DFT results

- amorphous InGaZnO4 (cooled at 270 K/ps), Zn atom (bonded to 5 O at 1.95 to 2.14 Å), defect-free, quenched sample 7: HSE06 on r²SCAN geometries (remark: such values missed their lab check; a learned potential made the glass) ⁶⁷Zn quadrupole coupling constant (C_Q) -6.6 MHz